DFT results

According to DFT-r2SCAN, CaHg3BrF (P4/nmm, tetragonal) has a bulk modulus B_0 of 18 GPa.
At the DFT-r2SCAN level, Li4LuSc3C2O4 (R3m, rhombohedral) shows a bulk modulus B_0 of 134 GPa.
According to r²SCAN+U, molybdic anhydride (I23, cubic) has a bulk modulus B_0 of 42 GPa.
According to r²SCAN+rVV10, TlBi2 intermetallic (P6/mmm, hexagonal) has a bulk modulus B_0 of 48 GPa.
At the r²SCAN+rVV10 level, CoNi3Be4 intermetallic (Im-3m, cubic) shows a bulk modulus B_0 of 208 GPa.
At the DFT-r2SCAN level, Pt2MoO4 (platinum molybdenum oxide) (P2/c, monoclinic) shows a bulk modulus B_0 of 153 GPa.
At the r²SCAN+rVV10 level, praseodymium oxysulphide (P63/mmc, hexagonal) shows a bulk modulus B_0 of 115 GPa.
According to r²SCAN+U, MgThV2O8 (P21) has a bulk modulus B_0 of 84 GPa.
According to r²SCAN+rVV10, Ga2Se5 (gallium selenide) (C2/m, monoclinic) has a bulk modulus B_0 of 24 GPa.
According to r²SCAN+rVV10, HfTe (hafnium telluride) (P-6m2, hexagonal) has a bulk modulus B_0 of 112 GPa.
According to DFT-r2SCAN, WC-type ZrS (P-6m2) has a bulk modulus B_0 of 147 GPa.
According to DFT-r2SCAN, Al2WCN2 (R3m, rhombohedral) has a bulk modulus B_0 of 251 GPa.
At the DFT-r2SCAN level, Y2MoRu3 (R-3m) shows a bulk modulus B_0 of 165 GPa.
At the r²SCAN+rVV10 level, LiAg3Te (lithium silver telluride) (P4/nmm, tetragonal) shows a bulk modulus B_0 of 48 GPa.
At the r²SCAN+U level, KFePtO4 (potassium iron platinum oxide) (Pmmn, orthorhombic) shows a bulk modulus B_0 of 77 GPa.
At the DFT-r2SCAN level, FePtSb6 (iron platinum antimonide) (Pn-3, cubic) shows a bulk modulus B_0 of 95 GPa.